Computed values

| Crystal | Case | Functional | Remark | Result |
|---|---|---|---|---|
| t-Hf0.5Zr0.5O2 (001) slab in vacuum (P42/nmc, 8 cation layers) | indexed on a 3.6 × 3.6 × 5.2 Å cell, Hf and Zr in alternate planes, with 2 H2O taken up on each face per 26 Å² cell | one-shot HSE06 on r2SCAN+rVV10 orbitals and geometries | not checked against measurements; it may have no barrier to the lower form; sensitive to the arrangement of H; only metastable; the k-mesh can miss a band edge | ionisation energy (face with the higher vacuum level) 6.71 eV; ionisation energy (face with the lower vacuum level) 5.88 eV; electron affinity (face with the higher vacuum level) 1.30 eV; electron affinity (face with the lower vacuum level) 0.47 eV; calculated band gap (counting any surface states) 5.42 eV |
| t-HfO2 (101) slab in vacuum (P42/nmc, 5 cation layers) | indexed on a 3.6 × 3.6 × 5.2 Å cell, with 5 H2O taken up on each face per 45 Å² cell | r2SCAN+rVV10 | not checked against measurements; it may have no barrier to the lower form; some molecules are loosely bound and turn easily; sensitive to the arrangement of H; only metastable; the k-mesh can miss a band edge | ionisation energy (mean of both faces) 5.67 eV; electron affinity (mean of both faces) 0.80 eV |
| free-standing (100) slab of polar orthorhombic (Pca21) ZrO2 with 6 cation layers | polar axis c, 1×2 cell, bare, doped with 1 Sn for Zr per 51 Å² cell, dopants in the second cation layer | r2SCAN+rVV10 | not checked against measurements; the k-mesh can miss a band edge | ionisation energy (face near the dopants) 7.58 eV; ionisation energy (far face) 7.39 eV; electron affinity (face near the dopants) 3.76 eV; electron affinity (far face) 3.57 eV; calculated band gap (counting any surface states) 3.82 eV |
| a free-standing (10-10) film of 6 cation layers cut from wurtzite (P63mc) GaN | 2×1 cell, bare | r2SCAN+rVV10 | the same calculation in HSE06 missed its lab check; the k-mesh can miss a band edge | ionisation energy (from the bulk band edge, mean of both faces) 6.05 eV |
| isolated (11-20)-oriented La2O3 film with 8 cation layers, taken from the hexagonal P-3m1 structure | indexed on a 3.9 × 3.9 × 6.1 Å cell, with 4 H2O taken up on each face per 41 Å² cell | one-shot HSE06 on r2SCAN+rVV10 orbitals and geometries | not checked against measurements; some molecules are loosely bound and turn easily; sensitive to the arrangement of H; the k-mesh can miss a band edge | ionisation energy (face with the higher vacuum level) 6.33 eV; ionisation energy (face with the lower vacuum level) 6.15 eV; electron affinity (face with the higher vacuum level) 0.87 eV; electron affinity (face with the lower vacuum level) 0.68 eV; calculated band gap (counting any surface states) 5.47 eV |
| freestanding MgO thin film with (100) surfaces and 7 cation layers derived from the Fm-3m rocksalt structure | 3×3 cell, bare, doped with 1 Sr for Mg per 79 Å² cell, dopants in the outermost cation layer | r2SCAN+rVV10 | not checked against measurements; the k-mesh can miss a band edge | ionisation energy (face near the dopants) 4.43 eV; ionisation energy (far face) 5.48 eV; electron affinity (face near the dopants) 0.89 eV; electron affinity (far face) 1.94 eV; calculated band gap (counting any surface states) 3.54 eV |
| freestanding (111) film of cubic-phase CeO2 (fluorite, space group Fm-3m) with a thickness of 5 cation layers | with 1 × (O replaced by 2 Cl) on each face per 51 Å² cell | r2SCAN+rVV10 | the same calculation in HSE06 missed its lab check; the k-mesh can miss a band edge | ionisation energy (from the bulk band edge, mean of both faces) 8.09 eV |
| unsupported 6-cation-layer HfO2 (001) slab cleaved from the antipolar Pbca phase | indexed on a 10.0 × 5.2 × 5.0 Å cell, bare, doped with 2 La for Hf and 1 O vacancy per 52 Å² cell, dopants in the second cation layer | r2SCAN+rVV10 | not checked against measurements; includes a lasting rearrangement of the host; the k-mesh can miss a band edge | ionisation energy (face near the dopants) 6.57 eV; ionisation energy (far face) 7.08 eV; electron affinity (face near the dopants) 2.66 eV; electron affinity (far face) 3.18 eV; calculated band gap (counting any surface states) 3.90 eV |